Simulation summary

Task: estimate the rev-vdW-DF2 result for monoclinic LiPS (space group P2₁/m, monoclinic).
Answer: crystallographic density Dx 2.090 g cm⁻³, average nearest-neighbour interatomic distance 2.206 angstrom, unit-cell parameter a 4.385 angstrom, unit-cell parameter b 3.698 angstrom, c 6.885 angstrom and angle between the a and c axes of the conventional cell 94.91 degrees

Q: What does MGGAC give for orthorhombic Cs₄Ge₂Cl₄IBr₃ (space group Amm2, orthorhombic) (remark: doubtful)?
A: The extinction coefficient at 193 nm is 0.459.

Task: estimate the PBEsol result for tetragonal PbSnPd₅ (space group P4/mmm, tetragonal) (+1% [001] uniaxial strain, lateral dimensions fixed).
Answer: DOS near EF (about ±0.2 eV) 0.249 states/eV per atom, strain energy Es 0.929 meV atom⁻¹ and uniaxial stress (tension positive) 1.871 GPa

Task: estimate the PBEsol result for tetragonal Ag₂CoSc₃ (space group P4/mmm, tetragonal) (+2.25% equibiaxial strain in (001)) (remark: doubtful).
Answer: strain energy Es 5.991 meV atom⁻¹